Simulation summary

ωB97M-V/SMD//B3LYP-D4 with no outer waters predicts that MoO2(C3H2O4)(C3H3O4)(OH)²⁻ (aq) (distorted octahedral, singlet, ligand bound by 3 carboxyl O, protonated at carboxyl O; ligand, in any protonation state: malonate) has a lowest Wiberg bond order from Mo to the ligand's carboxyl O of 0.21, a highest Wiberg bond order from Mo to the ligand's carboxyl O of 0.46, a lowest Wiberg bond order from Mo to oxo of 1.66, a highest Wiberg bond order from Mo to oxo of 1.73 and a Wiberg bond order from Mo to hydroxide of 0.82.